{"formula": "Σ11 (332)[1-10] symmetric tilt grain boundary in bcc Mo", "case": "pulled along its normal at 0 K with the lateral lattice held, 38-site bicrystal 4.5 Å across at its narrowest with boundaries 13 Å apart", "xc": "PBEsol", "remark": "not checked against measurements", "relative change in ideal tensile strength versus bulk loaded along the same direction in the primitive cell [%]": -36.2}
{"formula": "Σ7 (21-30)[0001] symmetric tilt grain boundary in hcp Ru", "case": "pulled along its normal at 0 K with the lateral lattice held, 54-site bicrystal 4.3 Å across at its narrowest with boundaries 12 Å apart", "xc": "RPBE", "remark": "not checked against measurements", "relative change in ideal tensile strength versus bulk loaded along the same direction in the primitive cell [%]": -33.3}